Simulation summary

Compound  Symmetry  System  Method  Remark  Result
MoOI on Si-terminated Mo3Si(110)  -  -  optB88-vdW//rev-vdW-DF2  the same calculation in rev-vdW-DF2 missed its lab check on binding energies  harmonic free energy of adsorption at 10 Pa (200 °C) -3.88 eV; harmonic free energy of adsorption at 10 Pa (300 °C) -3.58 eV; harmonic free energy of adsorption at 10 Pa (400 °C) -3.29 eV
the gas-phase reaction Rh(iPr-amd)(C2H4)2 → Rh(iPr-amd)(C2H4) + C2H4  -  iPr-amd: N,N'-diisopropylacetamidinato  PBE0-D3(BJ)  -  shortest Rh-C distance to the leaving ligand in the reactant 2.104 Å; longest Rh-C distance to the leaving ligand in the reactant 2.120 Å; total Wiberg-Mayer bond order to the leaving ligand 1.06; Bader charge on the leaving ligand in the reactant -0.10 e; electronic dissociation energy to unrelaxed fragments 213 kJ/mol
Cs + Tl system (two neutral atoms in free space)  -  lowest electronic state found, relative to the separated-atom limit  scalar-relativistic r2SCAN  not checked against measurements  interaction energy (0.9 Å apart) 601.7 eV; interaction energy (1 Å apart) 382.8 eV; interaction energy (1.1 Å apart) 247.6 eV
Hf0.5Zr0.5O2:Y (Pca2₁, 12.5% cation-site substitution, 3.12% of O sites vacant for charge balance)  -  zero stress, single Hf14Zr14Y4O62 SQS, single domain, axis 1 ∥ long axis, axis 3 ∥ P (fluorite reference)  r2SCAN+rVV10  not checked against measurements  elastic constant C11 337 GPa; elastic constant C22 382 GPa; elastic constant C33 386 GPa; elastic constant C23 133 GPa; elastic constant C13 117 GPa; elastic constant C12 147 GPa
an isolated pair of neutral S and Rh atoms  -  lowest electronic state found, head-on collision, by centre-of-mass energy  scalar-relativistic CCSD(T)  not checked against measurements  distance of closest approach (at 1 eV) 1.608 Å; distance of closest approach (at 3 eV) 1.547 Å; distance of closest approach (at 10 eV) 1.414 Å; distance of closest approach (at 30 eV) 1.232 Å; distance of closest approach (at 100 eV) 1.000 Å; distance of closest approach (at 300 eV) 0.787 Å
2H-molybdenum(IV) selenide  -  Ru at an interstitial site  r2SCAN+rVV10 with HSE06 band edges  a lower state may be missing; less sure for a partly filled d or f shell; a charge may not be stable  transition level above valence band (+2/+1) 0.43 eV; transition level below conduction band (+2/+1) 0.96 eV; transition level above valence band (+1/0) 0.49 eV; transition level below conduction band (+1/0) 0.90 eV; transition level above valence band (-1/-2) 1.13 eV; transition level below conduction band (-1/-2) 0.26 eV
amorphous multicomponent oxide with In, Ga and Zn cations in a mole ratio of 4:1:1  -  In atom (bonded to 6 O; 3.80 Å from the defect) at an O vacancy (charge 0; the missing O was bonded to 2 In and 2 Ga; nearest metals Ga at 1.5 Å, Ga at 1.7 Å, In at 2.3 Å, In at 2.4 Å and Ga at 3.4 Å)  r2SCAN  not checked against measurements; a learned potential made the glass; the structure isn't a minimum in HSE06; with the core hole its sign may differ  initial-state In 1s binding-energy shift (relative to its element's mean in the defect-free film) -0.05 eV; initial-state In 1s binding-energy shift (relative to the same atom without the defect) 0.04 eV
layered hexagonal (held flat) AlN with Zn on 12.5% of the cation sites and Ti on 12.5% of the cation sites  -  stress-free, one quasi-random Al36Zn6Ti6N48 cell  PBEsol  not checked against measurements  lattice constant a 3.337 Å; lattice constant c 4.219 Å
indium gallium zinc oxide  P2/m  Se incorporated on the O sublattice, chemically ordered cations, lowest-energy relaxed structure in each charge state  r2SCAN  not checked against measurements  relaxation volume (charge +2, Fermi level at the valence band top) 21.9 Å³; relaxation volume (charge +2, Fermi level at the conduction band bottom) 28.2 Å³; slope of the formation energy with tensile biaxial strain in the (001) plane (charge +2, Fermi level at the valence band top) -12 meV/%; slope of the formation energy with tensile strain under uniaxial stress along [100] (charge +2, Fermi level at the valence band top) -20 meV/%
body-centered tetragonal indium metal  -  monocrystalline with (001) top facet, current flow along [100], zero surface specularity  r2SCAN + a Boltzmann size-effect model  -  thin-film resistivity at 295 K (5 nm thick) 18.7 μΩ cm; thin-film resistivity at 295 K (10 nm thick) 14.2 μΩ cm; thin-film resistivity at 295 K (20 nm thick) 11.9 μΩ cm
Mg_Ga–O_N pair at the 180° (10-10) domain wall in wurtzite GaN  -  IDB* inversion domain boundary, zigzag, net defect charge 0e, x, y, z = (0.333, 0.667, 0) and (0.333, 0.667, -0.5) in the nonpolar parent phase, one defect in every 99 Å² of boundary  r2SCAN+rVV10  -  shortest bond of Mg (at its best place at the wall) 2.01 Å; Bader charge of Mg (at its best place at the wall) 1.70 e; shortest bond of O (at its best place at the wall) 1.98 Å; Bader charge of O (at its best place at the wall) -1.42 e; shortest bond of Mg (in its preferred domain) 2.01 Å; Bader charge of Mg (in its preferred domain) 1.70 e
clean (110) facet of W  -  reaction HfCl4 → HfCl3* + Cl* at a full inhibitor layer of diethyl disulfide (bound by Et2S2 → 2 C2H5S*; 2.7 per nm²), less one molecule per cell,, supercell area of 1.48 nm²  optB88-vdW//r2SCAN+rVV10  not checked against measurements; the inhibitors move aside, over an unknown barrier  reaction energy (from the separated reactants to the adsorbed products) -2.24 eV